First-principles data

r2SCAN meta-GGA predicts that the (210) surface plane of Sc3LiC (space group Pm-3m, no. 221) has a surface energy of 1.3 J/m².